DFT results

r²SCAN gives an O atom (bonded to 2 In, 1 Ga and 1 Zn; 3.27 Å from the defect) at interstitial H (charge -1; as H on metal; nearest metals Ga at 1.6 Å, Zn at 2.3 Å, Zn at 2.5 Å, In at 3.1 Å and Ga at 3.1 Å) in amorphous InGaZnO4 (cooled at 270 K/ps) (remark: such values missed their lab check; a learned potential made the glass; usually not the lowest form at this charge; the sign means little, as η is near 1) a ¹⁷O quadrupolar coupling constant C_Q of 2.42 MHz and a quadrupole asymmetry parameter η of 0.92. HSE06-D3(BJ)//r2SCAN+rVV10 with a ωB97M-V cluster correction gives the reaction AsH3(g) + Cl* → AsH2* + HCl(g) (exchange with a surface group; the two bonds swap partners) at a surface Si atom on Cl-terminated Si(001)-(2×1) (slab area 2.36 nm² per cell) (remark: not checked against measurements) a ΔE_ads of the pre-reaction complex (negative when bound) of -0.17 eV, a reaction energy from separated reactants to separated products of 0.27 eV and a reaction energy ΔEr before product desorption, referenced to the separated reactants of 0.44 eV. HSE gives a vacant O site in m-zirconium(IV) oxide (O sublattice position coordinated by 4 Zr atoms, mean separation 2.21 Å, total spin magnetization 0 μB (charge state 0), 1 μB (charge state -1)) (remark: the host also self-traps holes; such energies were too low in their lab check) a vertical emission energy for recombination of a valence band hole with the defect in charge state -1 of 4.30 eV. r2SCAN+rVV10 in VASP gives SiH₄ adsorbed at the fluorinated (1̄11) face of monoclinic HfO₂, 18.3 F per square nanometre (non-dissociative adsorption, θ = 0.76 nm⁻²) (remark: not checked against measurements; the surface is metastable, as it has a lower form) an adsorption energy, negative when adsorption is favourable of -0.33 eV. harmonic transition-state theory on rev-vdW-DF2 gives the reaction Ti(N(CH3)2)4* → Ti(N(CH3)2)3* + N(CH3)2* on Si-terminated C54-TiSi2(111) precovered with 8.8 Si per nm² (cell cross-section 1.82 nm^2) (remark: this method missed its lab check on clean surfaces' barriers; the barrier may be far too high, as the path may not begin at the reactant's lowest pose; the search may have missed a lower arrangement of the layer; DFT didn't follow the whole path) a log10 of the forward rate coefficient in s⁻¹ at 200 °C of 5.2, a log10 of the forward rate coefficient in s⁻¹ at 300 °C of 6.7, a log10 of the forward rate coefficient in s⁻¹ at 400 °C of 7.7 and a log₁₀ of the surface reaction probability per collision from the gas phase at 300 °C of -0.3. ωB97M-V//ωB97X-D3(BJ) gives gaseous ZrClBr2 (name: dibromochlorozirconium) an ionization energy without geometry relaxation of 7.98 eV. r²SCAN gives an O atom (bonded to 2 In, 1 Ga and 2 Zn; to 2 In, 1 Ga and 1 Zn without the defect; 3.01 Å from the defect) at interstitial H (charge -1; as a hydroxyl; nearest metals Ga at 2.3 Å, Zn at 2.5 Å, Ga at 2.6 Å, In at 2.8 Å and In at 2.8 Å) in amorphous indium gallium zinc oxide with an atomic ratio of In:Ga:Zn = 3:2:1 (remark: not checked against measurements; a learned potential made the glass; metals trap two of the electrons, and in HSE06 such forms are almost never as stable as charge +1; includes a lasting rearrangement of the glass; without the cell's charged background, about 0.2 eV higher per unit of positive charge; with the core hole its sign may differ) an initial-state oxygen 1s core-electron binding energy minus its mean value in the film without defects of 0.27 eV and a ΔEB(O 1s, initial state) with respect to the same site in the defect-free cell of 0.16 eV. rev-vdW-DF2 predicts that the band of the rock of CH3 bonded to C (mixed with the rock of CH3 bonded to N; C-C stretch of CH3 bonded to C; the highest in wavenumber of 3 such; 2 modes per cell) at the reacting site after the step N-H* + Hf(NEtMe)4 → N-Hf(NEtMe)3* + HNEtMe on β-Si₃N₄(0001) covered with NH₂ (6.0 nm⁻²) and NH (6.0 nm⁻²) (supercell cross-section 1.5 nm²) (remark: such values missed their lab check in r2SCAN+rVV10; the product may have lower forms) has a harmonic band position averaged over modes with intensities as weights of 1041 cm⁻¹. rev-vdW-DF2 predicts that an ordered monolayer of the thiol C4H10S (R-SH → RS* + ½ H2, R = butyl) on pristine Au(111) (areal density 3.92 nm⁻², 2-molecule supercell) (remark: not checked against measurements; without the metal adatoms that real thiolates bind; without the herringbone reconstruction) has a ΔE_rxn per molecule (vs uncoated surface + gas, negative if favourable) of -0.84 eV and a reaction energy per unit area relative to the uncoated surface and gas-phase molecules (negative = favorable) of -3.3 eV/nm². GGA-PBEsol gives Mg on a lattice site in fcc cobalt metal a m_loc (solute) of -0.1 μB and a total magnetization change on defect formation of -2.9 μB. PBEsol ΔSCF on r2SCAN+rVV10 geometries gives a Ru atom (in O3Ru; bonded to 3 O, and to N of the surface) of the adsorbed product of the step RuO4 → RuO3* + O* on clean (100)-oriented TiN surface (0.86 nm⁻² coverage) (remark: not checked against measurements; may be in another magnetic state; the product may have lower forms; less sure for a transition metal in a compound) a XPS chemical shift of Ru 3d5/2 vs. Ru bonded to 4 O in RuO₄(g) (adsorbate-free surface work function added) of -12.11 eV. r2SCAN+rVV10 predicts that one HF molecule in a-Si:H with 10 at.% H (H₁₂Si₁₀₈ model) (site of lowest insertion energy in one supercell, nearest atom of the unperturbed glass 2.43 Å from its center, tightest contact H–H 1.60 Å) (remark: not checked against measurements; a learned potential made the glass; for the intact gas, which may also react with the glass) has a solution energy E_sol (gas-phase reference, negative = bound) of -0.41 eV and a zero-point energy correction to the solution energy of 0.04 eV. r²SCAN gives an O atom (bonded to 1 In, 1 Ga and 1 Zn; 3.36 Å from the defect) at an O vacancy holding one H (charge -1; as H on metal; the missing O was bonded to 2 In and 2 Zn; nearest metals Zn at 1.5 Å, Zn at 2.1 Å, In at 2.5 Å, In at 2.5 Å and In at 2.9 Å) in amorphous indium gallium zinc oxide with an atomic ratio of In:Ga:Zn = 2:1:1 (remark: such values missed their lab check; a learned potential made the glass; it may ionize in a larger cell; metals trap two of the electrons, and in HSE06 such forms are almost never as stable as charge +1; includes a lasting rearrangement of the glass) a ¹⁷O quadrupolar coupling constant C_Q of 3.53 MHz and a quadrupole asymmetry parameter η of 0.63. r2SCAN on HSE06 geometries gives a Ge–vacancy defect pair (Ge_Al–Vac_Al) in corundum (aluminum(III) oxide) (charge 0, spin 1, about C1 symmetry, nucleus: Al with 6 O at 1.79 to 2.04 Å, 1.94 Å from the atom with the most spin, mean of 2 alike) (remark: the ground state is unsure; the isotropic part lacks core polarization) a ²⁷Al isotropic hyperfine coupling constant of -7.46 MHz and a b(²⁷Al) = (A∥ − A_iso)/2 of 0.56 MHz. GGA-PBEsol predicts that Nd-doped polar orthorhombic Hf₀.₅Zr₀.₅O₂ (Pca2₁) with Nd on 12.5% of cation sites and charge-compensating vacancies on 3.12% of O sites (mechanically free, single Hf₁₄Zr₁₄Nd₄O₆₂ SQS, monodomain, long axis as 1, polarization as 3, sign of P taken from the fluorite reference) (remark: not checked against measurements) has an elastic modulus C11 of 303 GPa, an elastic modulus C22 of 351 GPa, an elastic modulus C33 of 353 GPa, an elastic modulus C23 of 128 GPa, an elastic modulus C13 of 111 GPa and an elastic modulus C12 of 136 GPa. vdW-DF2 gives pyrrole adsorbed on bare Ir(111) (non-dissociative adsorption, θ = 0.98 nm⁻²) a shortest bond from adsorbate C to surface Ir of 2.18 Å. r²SCAN gives Ru migration by the interstitial mechanism in Hf (P63/mmc) (remark: this method missed its lab check; a lower path may be missing) an E_saddle,max − E_sub of 1.64 eV. DFT-LDA gives wurtzite GaN with Sb on 8.33% of the cation sites (stress-free, one quasi-random Ga44Sb4N48 cell) (remark: the same calculation in HSE06 missed its lab check) a calculated E_gap (counting any defect levels) of 0.69 eV. r2SCAN+rVV10 predicts that the 180° domain wall on (10-10) in wurtzite InN (the zigzag inversion boundary IDB*, at +4% biaxial strain across the polar axis) (remark: one structure has almost no gap) has a ⟨d(In)⟩ in the domain interior of 2.195 Å, a ⟨d(In)⟩ at the DW of 2.196 Å and an In mean bond length (moving domain wall, transition state) of 2.225 Å. r²SCAN predicts that (Zn, Si) co-doped layered hexagonal Al₀.₇₅Sc₀.₂₅N with 2.08% Zn and 2.08% Si on the cation sites, layers held flat (unstressed, disorder represented by a single Al₃₄Sc₁₂SiZnN₄₈ quasirandom cell) (remark: the same calculation in HSE06 missed its lab check) has a calculated E_gap (counting any defect levels) of 2.32 eV. r2SCAN+rVV10//rev-vdW-DF2 predicts that the reaction Ni(CH3CH(CH3)NC(CH3)NC(CH3)CH3)* → Ni* + CH3CH(CH3)NC(CH3)NC(CH3)CH3* on Ni-terminated δ-Ni2Si(100) (axes b < a < c) (remark: this method puts whole depositions too far uphill) has a reaction energy with each species adsorbed separately of 0.21 eV. r²SCAN gives interstitial N at the coincidence interface of tetragonal MoSi2(110) with N-terminated wurtzite AlN(000-1) (A = 0.71 nm² per solute, coincidence lattice of 4:9 surface meshes, azimuthal rotation 0.1°, AlN strained by -2.8% and -3.1%) (remark: not checked against measurements; an idealized interface, with no sites tried inside the AlN; the conductor would break within itself first; the fracture surfaces are metastable) a surface segregation energy of an interstitial solute from bulk MoSi₂ onto the MoSi₂ fracture surface (< 0 when bound) of -3.89 eV. HSE06 on r2SCAN geometries predicts that a Zn atom (bonded to 5 O; 3.01 Å from the defect) at interstitial H (charge -1; as H on metal; nearest metals Zn at 1.7 Å, Zn at 1.7 Å, Zn at 2.7 Å, In at 2.9 Å and Zn at 3.0 Å) in amorphous indium gallium zinc oxide with an atomic ratio of In:Ga:Zn = 1:1:2 (remark: such values missed their lab check; a learned potential made the glass; usually not the lowest form at this charge) has a ⁶⁷Zn quadrupole coupling C_Q (eQV_zz/h) of 10.3 MHz. rev-vdW-DF2 gives the decomposition of chemisorbed or physisorbed AlH₂Cl to surface-bound AlH₂ and Cl on Al/Ir-terminated IrAl(110) a TS Al···Cl distance (bond cleavage) of 2.75 Å, a magnitude of the TS imaginary frequency with the slab atoms held fixed of 94 cm⁻¹, a net Bader charge of the adsorbate at the transition state of 0.39 e and a change in forward activation energy on including zero-point energy of -0.01 eV. detailed balance with unit sticking on rev-vdW-DF2 predicts that the CH₂CHCCH–NiSi(010) adsorption system (nickel/silicon surface termination, Miller indices in the b < a < c setting) (remark: this method missed its lab check on binding energies) has a log10 k_des (s⁻¹) at 200 °C of -16.7, a log10 k_des (s⁻¹) at 300 °C of -10.3 and a log10 k_des (s⁻¹) at 400 °C of -5.9. r²SCAN predicts that the Σ3 (331)/(5 5 11)[11̄0] asymmetric tilt grain boundary in fcc Rh has a smallest distance between two Rh atoms of 2.57 Å. PBE0-D3(BJ)/SMD//B3LYP-D4 predicts that the aqueous cleavage of the Si-N bond of Si(OH)3-NHSi(CH3)3 (a cluster model of SiCN) by water (3 further explicit waters, in pure water, associative path) (remark: this method missed its lab check) has a Gibbs free energy of the reactant complex relative to the separated reactants at 25 °C of 5.9 kJ/mol, a Gibbs free energy of the first transition state (Si-O bond formation and 2 H transfers) relative to the separated reactants at 25 °C of 77.2 kJ/mol, a free energy of the adduct intermediate relative to the isolated reactants at 25 °C of 20.4 kJ/mol, a ΔG of TS2 vs. separated reactants (Si–N cleavage, 25 °C) of 28.4 kJ/mol and a ΔG(separated reactants → product complex) at 25 °C of -26.2 kJ/mol. DD-r2SCAN gives Ge on Ga's site next to interstitial H in wurtzite GaN (P63mc) (net spin 1 μB at charge +1 and 0 μB at charge 0, in a metastable form at charge +1) (remark: one charge is never the lowest (negative U); the pair isn't bound at some charges; such values missed their lab check) a PL FWHM (0 K, electron capture, initial charge +1) of 0.55 eV. DFT-LDA gives B3-type Ga₀.₇₅Sc₀.₂₅N with Gd at 8.33% cation-site occupancy (unstressed, disorder represented by a single Ga₃₂Sc₁₂Gd₄N₄₈ quasirandom cell) (remark: not checked against measurements) an E − Ewz of 63.2 meV per formula unit. r²SCAN predicts that Cu impurity in divanadium nitride (P3̄1m) (rich limits from the elemental reference phases or the onset of spontaneous vacancy formation, neglecting secondary compound phases) (remark: not checked against measurements) has an equilibrium interstitial diffusion activation energy Q in the V-rich limit, measured from its lowest-energy site of 3.31 eV and an equilibrium interstitial diffusion activation energy Q in the N-rich limit, measured from its lowest-energy site of 4.96 eV. PBE0-D3(BJ)//ωB97X-D3(BJ) predicts that the gas-phase reaction CH3CH2OH + Si(OH)3(Si(OH)3) → SiH(OH)3 + Si(OH)3(OCH2CH3) (second reactant: a molecular model of an oxygen vacancy, which is an Si-Si bond; surface modeled: silica) (remark: not checked against measurements) has a ΔH_rxn at 298 K of -125.2 kJ/mol. GGA-PBEsol gives polar orthorhombic Hf₀.₅Zr₀.₅O₂ whose cation sites are 12.5% Y and 6.25% Ce, with 3.12% of the O sites vacant to compensate (mechanically free, single Hf₁₃Zr₁₃Y₄Ce₂O₆₂ SQS, monodomain, long axis as 1, polarization as 3, sign of P taken from the fluorite reference) (remark: not checked against measurements; the polar phase is strongly distorted; a more distorted form of the stress-free polar phase is lower) an elastic modulus C44 of 66 GPa, an elastic modulus C55 of 58 GPa and an elastic modulus C66 of 77 GPa.